DFT results

When a nanosheet of GePdSe₄ in P2/m, No. 10 (number of layers: 1) is calculated with HSE06+BSE, the binding energy of the first direct exciton is 0.421 eV and the lowest optically allowed excitonic transition energy is 0.962 eV.

We ran GAM on iron replacing cobalt in AlCo₂U₂ in P4/mbm, No. 127 (1 out of 12) (remark: doubtful: it includes the strain energy of another functional's geometry) and found that its ΔE_sub is 0.4 eV.

When a (100)-oriented Al₂InNP₂ surface in I4̄m2, No. 119 (film thickness 5.6 Å) is calculated with HSE, the surface energy is 0.9 J m-2.

We ran GGA-PBEsol on NbRh in Pmma, No. 51 and found that its lattice parameter a is 13.60 Å, its lattice constant b is 2.824 Å, its c is 4.793 Å, its mass density is 10.60 g/cm^3, its ⟨dNN⟩ is 2.742 Å and its minimum nearest-neighbour distance is 2.739 Å.

We ran DFT-LDA on a (100)-oriented ordered Cd₀.₅Hg₀.₅S₀.₅Se₀.₅ surface in Pmn2₁, No. 31 (film thickness 6.3 Å) and found that its electron affinity χ is 4.6 eV.

We ran r²SCAN on neutral carbon in an interstitial position in Ag₂In in Pnma, No. 62 (supercell size: 24 atoms) and found that its maximum host-atom displacement Δr_max is 0.183 Å.

When a (101)-oriented AlNi₂Ti₂ surface in P4/mbm, No. 127 (film thickness 9.6 Å) is calculated with HSEsol, the average DOS within approximately ±0.2 eV of the Fermi level is 0.450 states/eV per atom.

When a (001)-oriented pyrite-type GeN₂ surface (film thickness 7.0 Å) is calculated with HSE, the electron affinity χ is 3.3 eV.